* monoclinic ZrO2 (space group P21/c, monoclinic), germanium replacing zirconium next to titanium replacing zirconium, charge 0, atom: Ti with 6 O at 1.84 to 2.31 Å, part of the defect: HSE06 ΔSCF on r²SCAN geometries (remark: such values missed their lab check, which had only other elements) Ti 2p binding energy minus that of titanium substituting for zirconium in charge state 0 -0.15 eV
* tetragonal (P42/nmc) HfO2 with Sr on 6.25% of the cation sites and W on 6.25% of the cation sites, stress-free, one quasi-random Hf28Sr2W2O64 cell: DFT-LDA (remark: not checked against measurements; the tetragonal cell is distorted, and is tetragonal only on average) mean high-frequency relative permittivity 5.23
* C-doped BAs (F-43m, 6.25% of B sites substituted, 2.3×10²¹ cm⁻³), periodic neutral impurities, r2SCAN lattice of the undoped host, spin-orbit coupling neglected: HSE06 on r²SCAN geometries (remark: not checked against measurements) E(lowest split CBM level, doped) − E_CBM(undoped) -0.262 eV, spectral weight of the lowest sublevel of the split CBM 86 %, doping-induced shift of the second-lowest level of the split conduction band edge 0.639 eV, spectral weight (split conduction band edge, 2nd-lowest level) 12 %
* diamond(100)-(2×1), with one H on each dimer atom, etch step Cl2(g) → 2 Cl (near the surface, with no covalent bond to it), with none of the surface's bonds parted (the first reaction of Cl2 near the C-C dimer bond of (*C)2(*CH)CH), 1.01 nm² cell: RPBE//r²SCAN+rVV10 (remark: r2SCAN+rVV10 missed its lab check on barriers; a spin crossing wasn't calculated; another bond may react more easily; its electronic state is in doubt) activation barrier relative to the adsorbed state 1.40 eV, transition-state energy relative to the separated reactants 1.51 eV, reverse barrier 0.03 eV, maximum energy climb along the reaction path, from any state to a later one 1.51 eV
* A-La2O3, fluorine replacing oxygen next to zirconium replacing lanthanum, charge -1, spin 1/2, on the O site with 6 La at a mean 2.73 Å, about C1 symmetry, nucleus: F with 5 La at 2.61 to 2.93 Å and 2 O at 2.94 to 2.98 Å, part of the defect, 2.77 Å from the atom with the most spin: hybrid DFT (HSE06) (remark: the cell is far too small for this state; in a test radical the isotropic part was over 25% off the all-electron value) smallest-magnitude ¹⁹F HFC tensor principal component 2.54 MHz, principal value of A(¹⁹F) with the second-largest magnitude 3.22 MHz, largest-magnitude principal value of the ¹⁹F hyperfine tensor 4.86 MHz, core-polarisation correction to a_iso(¹⁹F) -0.07 MHz
* Si(100)-(2×1), with one H on each dimer atom, etch step (*Si)2(*SiH)Si• + CF4(g) → (*Si)2(*SiH)SiF + CF3(g) (the dangling bond taking F from CF4), 1.18 nm² cell: r²SCAN+rVV10 zero-point energy correction to the barrier relative to the adsorbed reactant -0.07 eV, change in zero-point energy from the separated reactants to the transition state -0.06 eV, vibrational zero-point correction to ΔE_ads of the unreacted molecule 0.01 eV, change in zero-point energy from isolated reactants to isolated products -0.06 eV
* clean α-Al2O3(1-102) surface, ordered monolayer of the sulfonic acid C4H10O3S (R-SO3H → RSO3* + H*, R = butyl, H* on a surface anion): rev-vdW-DF2 (remark: not checked against measurements; a small difference, which magnifies errors) reaction energy ΔEr per molecule inserted into the monolayer (from 2.74 to 4.11 molecules/nm², negative if downhill) -3.7 eV
* BSG dielectric containing four boron atoms per 15 silicon atoms (represented by Si30B8O72), reaction Si-O + HCl → Si-Cl + H-O of one molecule with one Si-O bond, one site selected for a low-lying product, d(Si–O) = 1.63 Å, ∠Si–O–B = 137°, attacked Si with 4 O neighbors, leaving O with 1 B and 1 Si: r²SCAN+rVV10 (remark: barely checked against measurements; the glass is a bond-switching model; probably about 0.2 eV too low, to judge by coupled cluster on molecules) barrier height ΔE‡ relative to the infinitely separated molecule and glass 1.10 eV, barrier to reaction from the molecule's energetically most favourable state beside the bond 0.49 eV
* bare (001) face of tetragonal-phase SrTiO3, terminated by a SrO plane, etch step PF3(g) → F (on 3 Sr and 1 Ti) + PF2 (on 1 O and 2 Sr), with the surface's Ti-O, Sr-O and Sr-O parted (PF3 breaking its P-F bond), surface area of 1.21 nm² per cell: HSE06-D3(BJ)//r²SCAN+rVV10 (remark: not checked against measurements) E(product) − E(separated reactants) -3.11 eV
* Ge(100)-(2×1) with 0.5 ML OH and 0.5 ML H (one of each on every dimer, OH all on one side of the row), band of the Hf-N stretch of N bonded to two C and Hf (mixed with the rock of CH3 bonded to C; the highest in wavenumber of 3 such; one mode per cell) at the reacting site after the step O-H* + Hf(NEtMe)4 → O-Hf(NEtMe)3* + HNEtMe, in-plane cell area of 1.3 nm²: rev-vdW-DF2 (remark: the product may have lower forms) harmonic vibrational frequency 556 cm-1
* amorphous Hf2Si2O5N2, reaction Si-N + HCl → Si-Cl + H-N of one molecule with one Si-N bond, at one 1.7 Å bond picked for a low transition state, with the attacked Si bonded to 3 O and 1 N, and the leaving N to 2 Si and 2 Hf at angles of 88°, 121° and 142° to the bond: r²SCAN+rVV10 (remark: not checked against measurements; a learned potential made the glass; the search is unsure in glasses with a metal) energy of the pre-reaction complex relative to the gas-phase molecule and the bare glass 0.21 eV
* ZnTe (space group F-43m), Bi on Zn's site, in its lowest form at each charge: DD-r²SCAN (remark: not checked against measurements) minimum principal component of the elastic dipole tensor for q = 0 (positive = expansive) 6.9 eV, intermediate principal elastic dipole component, charge 0 (sign convention: positive = expansive) 9.9 eV, largest eigenvalue of the defect force-dipole tensor at charge 0 (positive when the defect expands the lattice) 9.9 eV
* NbN (space group P-6m2), dissolved Li, rich limits set by the pure elements or spontaneous vacancies, ignoring other compounds: optB86b-vdW on r²SCAN geometries (remark: the same calculation in r2SCAN missed its lab check) equilibrium activation energy for diffusion by the Nb vacancy mechanism, relative to its most stable site (Nb-rich limit) 5.35 eV, equilibrium Ea for Nb-vacancy-assisted diffusion from the ground-state site, N-rich 2.68 eV
* reaction Sc(Me-amd)Cp2* → Sc(CH3NC(CH3)NCH2)Cp2* + H* on Al/Sc-terminated Al3Sc(111) precovered with 2.5 CH3CH(CH2)CH3 per nm², 2.03 nm² cell, Me-amd: N,N'-dimethylacetamidinate: RPBE//rev-vdW-DF2 (remark: the reactant is unbound in this method, so this means little) activation energy (Ea) relative to the adsorbed reactant state 1.46 eV
* S in place of one Si atom 5.1 Å below the Si-terminated C49-TiSi2(021) surface, axes a < c < b: BEEF-vdW on rescaled rev-vdW-DF2 geometries (remark: the same calculation in rev-vdW-DF2 missed its lab check on pure metals; the real surface would probably be partly covered by its own adatoms) E_f(S_Si) referenced to H2S(g) − H2(g) and solid Si 0.69 eV
* interstitial H in amorphous In-Sn-Zn oxide (In:Sn:Zn = 4:1:1), 150-atom sample no. 3, Fermi level at the conduction band minimum, against ½H2: hybrid DFT (HSE06) (remark: a learned potential made the glass; not checked against measurements) lowest defect formation energy over all sites, charge state +1 -1.77 eV, formation energy at the energetically preferred site for net charge -1, taking only the hydride form for the -1 state 1.08 eV